Calculated properties

At the optB88-vdW//r²SCAN+rVV10 level, the reaction Si-H* + Si3H8 → Si-SiH2(SiH3)* + SiH4 on Si(100)-(2×1) with two H per dimer, one on each dimer atom (1.18 nm² cell) (remark: not checked against measurements) shows an energy of the adsorbed products relative to the separated reactants of -0.59 eV, a ΔE_rxn (separated reactants → separated products) of -0.40 eV and a reaction energy for desorption of the gaseous product of 0.19 eV.
At the RPBE//rev-vdW-DF2 level, the reaction Al(hfac)(CH3)* → Al(CH3)* + hfac* on Cu(111) (hfac: hexafluoroacetylacetonate) (remark: this method puts whole depositions too far uphill) shows an energy change of the surface reaction, each species adsorbed on its own of 1.73 eV.
At the rev-vdW-DF2//r²SCAN+rVV10 level, the reaction [C2F3O2]* + Hf(NMe2)4 → NMe2* + [C2F3O2]Hf(NMe2)3 (Hf(NMe2)4 = tetrakis(dimethylamido)hafnium) at a full inhibitor layer of CF3COOH (bound by CF3COOH + OH* → C2O2F3* + H2O; 3.4 per nm²), less one molecule per cell, on OH-terminated amorphous SiO₂ (4.1 OH nm⁻²) (1.45 nm² cell) (remark: not checked against measurements; one patch of a glass that a learned potential made; the slab has a lower form) shows an energy of the adsorbed products relative to the separated reactants of -0.96 eV.
At the rev-vdW-DF2 level, the reaction Ir(acac)* + H* → Ir* + Hacac* on Ir(111) (Hacac: acetylacetone (enol), acac: acetylacetonate) (remark: this method puts whole depositions too far uphill) shows an energy change of the surface reaction, each species adsorbed on its own of 0.63 eV.
According to RPBE//rev-vdW-DF2, the dissociation of adsorbed COOH into adsorbed COH and O on Pt(111) (remark: not checked against measurements) has an energy change of the surface reaction, each species adsorbed on its own of 0.80 eV.
At the r²SCAN+rVV10//rev-vdW-DF2 level, TiBr₄* + AlCl₃* → AlBrCl₃* + TiBr₃* on Al₃Ti(110) (Al termination) (remark: this method puts whole depositions too far uphill; may include the slab's own magnetism; the program warned about an electronic state) shows an energy change of the surface reaction, each species adsorbed on its own of 0.96 eV.
According to optB88-vdW//rev-vdW-DF2, Ti(NH)I* + H* → Ti(NH)* + HI* on TiN(100) (N/Ti termination) (remark: this method puts whole depositions too far uphill) has an energy change of the surface reaction, each species adsorbed on its own of 2.63 eV.
According to rev-vdW-DF2, CNH* → NH* + C* on Si-terminated Mo₅Si₃(110) (remark: not checked against measurements) has an energy change of the surface reaction, each species adsorbed on its own of -0.58 eV.
At the rev-vdW-DF2 level, CH₂C(CH₂)NH* → CH₂C(CH₂)N* + H* on the Si-terminated NiSi₂(111) surface (remark: not checked against measurements) shows an energy change of the surface reaction, each species adsorbed on its own of 0.43 eV.
At the RPBE//r²SCAN+rVV10 level, the etch step ClF3(g) → Cl (on 2 Ru) + F (on 1 Ru) + 2 F (each on 2 Ru) (ClF3 breaking its Cl-F bond) on bare Ru(10-10) (0.92 nm² cell) (remark: not checked against measurements; its electronic state is in doubt; r2SCAN+rVV10's magnetism here may be an artefact) shows an energy of the product relative to the separated reactants of -8.75 eV.
According to r²SCAN+rVV10, the reaction H(g) + SiH3* → SiH2* + H2(g) (abstraction by a radical) at a surface Si atom on otherwise H-covered 4H-SiC(11-20) (a neighbouring C bears H, 1.07 nm² cell) (remark: not checked against measurements) has a ΔE_rxn from the separated reactants to the separated products of -0.88 eV.
According to optB88-vdW//r²SCAN+rVV10, the reaction SiH3(NiPr2) → SiH2(NiPr2)* + H* (SiH3(NiPr2) = (diisopropylamino)silane) at a full inhibitor layer of (dimethylamino)trimethylsilane (bound by SiMe3(NMe2) → SiC5H14N* + ½ H2; 2.0 per nm²) on clean Mo(110) surface (1.54 nm² cell) (remark: not checked against measurements; other bonds change too; the inhibitors move aside, over an unknown barrier) has an energy of the adsorbed products relative to the separated reactants of -2.58 eV.
At the rev-vdW-DF2//r²SCAN+rVV10 level, the etch step *GaF2 + *N + HF(g) + H2O(g) → *GaF2-F + *N-H + H2O(g) (HF splitting its H-F bond over GaF2 and N, with H2O as the proton's relay) on GaN(0001), with three F for every four top Ga atoms (1.05 nm² cell) (remark: not checked against measurements; other bonds change too; the polar slab has an unscreened field) shows a ΔE_rxn (separated reactants → separated products) of -0.55 eV.
According to HSE06-D3(BJ)//r²SCAN+rVV10, the reaction WOCl4 → WOCl3* + Cl* (with one of the surface's O pulled off it and onto the W in the product's settled form) on OH-terminated amorphous Al₂O₃ (7.2 OH nm⁻²) (1.11 nm² cell) (remark: not checked against measurements; one patch of a glass that a learned potential made; other bonds change too; the slab has a lower form) has an adsorbed-product state energy with respect to the isolated reactants (with annealing of the surface) of -2.49 eV.
According to RPBE//rev-vdW-DF2, the reaction HfNCl* → HfN* + Cl* on Hf/N-terminated HfN(100) (remark: this method puts whole depositions too far uphill; the program warned about an electronic state) has an energy change of the surface reaction, each species adsorbed on its own of 0.26 eV.
At the rev-vdW-DF2 level, the reaction CO* → C* + O* on N-terminated ε-TaN(10-11) (remark: not checked against measurements) shows an energy change of the surface reaction, each species adsorbed on its own of -1.32 eV.